Within r2SCAN+rVV10, the reaction NH2* + BuSH → SBu* + NH3 (BuSH = butanethiol) on (101) face of α-cristobalite (SiO2) bearing 4.9 NH2 groups per square nanometer (simulation cell cross-section 1.63 nm²) (remark: the slab has a lower form; the surface is metastable, as it has a lower form) is found to have a Bader charge of the reacting Si atom at the transition state of 3.30 e, a Bader charge of the reacting N atom at the transition state of -1.49 e, a Bader charge of the reacting S atom at the transition state of -0.65 e and a Bader charge of the reacting H atom at the transition state of 0.47 e.